First-principles data

crystal, system, method, result
"Zr(NMe2)4 adsorbed on Ge(100)-(2×1), with one H on each dimer atom", 0.78 intact molecules per nm², r²SCAN+rVV10, shortest nonbonded distance from adsorbate Zr to surface H 3.08 Å; largest change in Zr-N bond length on adsorption 0.012 Å
ZrCl4 adsorption on diamond(100)-(2 × 1) with both dimer atoms each bearing one H, 0.99 intact molecules per nm², r²SCAN+rVV10, shortest nonbonded distance from adsorbate Zr to surface H 3.44 Å; largest change in Zr-Cl bond length on adsorption 0.005 Å